Simulation summary

We ran GGA-PBEsol on the lead calcium telluride Pb4CaTe5 (space group I4/mmm, No. 139) and found that its Debye temperature derived from elastic moduli is 190.1 K.

We ran GGA-PBEsol on intermetallic InAl (space group Cmcm, No. 63) and found that its Debye temperature derived from elastic moduli is 178.2 K.

We ran GGA-PBEsol on TiW2Sn (space group Ama2) and found that its Debye temperature derived from elastic moduli is 354.9 K.

When Zn4In3HgAl4 (space group I4mm) is calculated with GGA-PBEsol, the Debye temperature derived from elastic moduli is 233.4 K.

We ran GGA-PBEsol on the niobium tungsten carbide NbW2C (space group Cmcm, No. 63) and found that its Debye temperature derived from elastic moduli is 404.1 K.

When intermetallic NbVRe2 (space group Fm-3m, No. 225) is calculated with GGA-PBEsol, the Debye temperature derived from elastic moduli is 423.7 K.

When ZnTiO3 (space group Cmc21) is calculated with PET-MAD-S 1.6 (machine-learned potential), the Debye temperature derived from elastic moduli is 578.5 K.

We ran GGA-PBEsol on the magnesium mercury oxide Mg2HgO3 (space group Cmcm, No. 63) and found that its Debye temperature derived from elastic moduli is 406.0 K.

We ran PET-OMAD-S (machine-learned potential) on Hf4Ge3C (space group Pm-3m, No. 221) and found that its Debye temperature derived from elastic moduli is 339.0 K.

When intermetallic TaAuZn2 (space group Fm-3m, No. 225) is calculated with GGA-PBEsol, the Debye temperature derived from elastic moduli is 202.5 K.

When Y2RhAgAl4 (space group Amm2) is calculated with GGA-PBEsol, the Debye temperature derived from elastic moduli is 381.2 K.

We ran GGA-PBEsol on the titanium vanadium silicide TiVSi2 (space group Pmn21, No. 31) and found that its Debye temperature derived from elastic moduli is 655.0 K.

We ran DFT-LDA on platinum diarsenide (space group C2/c, No. 15) and found that its Debye temperature derived from elastic moduli is 292.6 K. Experiment gives PtAs2 (Pa-3) a Debye temperature of 325 K (approximate).

When Ca2N2S (space group C2/c, No. 15) is calculated with GGA-PBEsol, the Debye temperature derived from elastic moduli is 446.2 K.

We ran r²SCAN on the calcium niobium oxide Ca2NbO3 (space group C2/m, No. 12) and found that its Debye temperature derived from elastic moduli is 574.8 K.

We ran PET-MAD-S 1.6 (machine-learned potential) on PoAlGaS4 (space group I-4) and found that its Debye temperature derived from elastic moduli is 252.4 K.

When Sn2Pb4SeSTe4 (space group Cm, No. 8) is calculated with PET-OMat-S (machine-learned potential), the Debye temperature derived from elastic moduli is 132.9 K.

We ran GGA-PBEsol on the tantalum hafnium vanadium nitride TaHfV2N4 (space group Pmm2, No. 25) and found that its Debye temperature derived from elastic moduli is 675.1 K.

We ran PET-OMAD-S (machine-learned potential) on Al6P5As (space group C222, No. 21) and found that its Debye temperature derived from elastic moduli is 480.6 K.

When Hf2Pd2LiAg (space group Amm2) is calculated with HSE, the Debye temperature derived from elastic moduli is 289.1 K.

We ran GGA-PBEsol on Li4HfS4 (space group I-42m) and found that its Debye temperature derived from elastic moduli is 258.1 K.

We ran BEEF-vdW on Bi3O4I (space group P4/mmm) and found that its Debye temperature derived from elastic moduli is 229.2 K.

We ran HSEsol on the titanium tantalum carbide TiTa2C2 (space group Immm, No. 71) and found that its Debye temperature derived from elastic moduli is 488.9 K.

When ScLuAsTe (space group R3m, No. 160) is calculated with GGA-PBEsol, the Debye temperature derived from elastic moduli is 299.7 K.

When indium(III) phosphate (space group I41/amd, No. 141) is calculated with GGA-PBEsol, the Debye temperature derived from elastic moduli is 514.5 K.

We ran B3LYP on the sodium lanthanum indium telluride NaLa2InTe4 (space group P2/m, No. 10) and found that its Debye temperature derived from elastic moduli is 165.7 K.

When HfMoTi2N4 (space group Pmmm) is calculated with GGA-PBEsol, the Debye temperature derived from elastic moduli is 637.5 K.

When intermetallic TaRuCoZn (space group F-43m, No. 216) is calculated with GGA-PBEsol, the Debye temperature derived from elastic moduli is 396.2 K.

We ran DFT-LDA on intermetallic HfRhPtAu (space group Pmmm, No. 47) and found that its Debye temperature derived from elastic moduli is 344.7 K.

We ran GGA-PBEsol on Na2RbBN2 (space group I4/mmm, No. 139) and found that its Debye temperature derived from elastic moduli is 309.7 K.

When the calcium magnesium tin oxide CaMgSn2O6 (space group Imm2, No. 44) is calculated with GGA-PBEsol, the Debye temperature derived from elastic moduli is 519.6 K.

When SnIn2Te2S3 (space group P1, No. 1) is calculated with GGA-PBEsol, the Debye temperature derived from elastic moduli is 130.3 K.